DFT results

Calculations on a surface Ir atom (bonded to 9 Ir, and to C of the adsorbate; 1.3 Å below the adsorbate-free surface's top heavy atom; one of 3 alike) beside reacted hexafluorobutadiene (split into F (on Ir) and C4F5 (on Ir and O)) on Ir(111) with one fcc-bound O atom per four top-layer Ir atoms (2×2 periodicity) (adsorbed at a surface density of 0.98 × 10¹⁴ per cm²) with RPBE ΔSCF on r²SCAN+rVV10 geometries (remark: its lab check passed, but had no case like this; other products may be lower) yield an Ir 4f7/2 core-level binding energy relative to EF (calibrated against one experimental peak) of 60.71 eV and an EB(Ir 4f7/2) − EB(substrate Ir 4f7/2) of -0.10 eV.